Calculated properties

| Formula | Space group | Method | Polycrystalline shear modulus in the Voigt-Reuss-Hill approximation [GPa] | Modulus of elasticity (Hill average) [GPa] | Elastic stiffness constant C11 [GPa] | Elastic stiffness constant C12 [GPa] | Elastic stiffness constant C13 [GPa] | Elastic stiffness constant C33 [GPa] |
|---|---|---|---|---|---|---|---|---|
| BeMg₄Te₅ | I-4 | PET-MAD-S 1.6 (machine-learned potential) | 16.01 | 42.17 | 56.01 | 26.81 | 31.98 | 51.45 |